MACE-MPA-0 (machine-learned potential) run on Pt5SiP (P4/mmm) finished: bulk modulus B = 230 GPa
PET-OMAD-S (machine-learned potential) run on trigonal SrMgAl2Ge2 (P-3m1) finished: bulk modulus B = 48 GPa
PBEsol run on trigonal VMo3Ga2C2 (P3m1) finished: bulk modulus B = 198 GPa
PBEsol run on tetragonal WMoRu2 (P4/mmm) finished: bulk modulus B = 318 GPa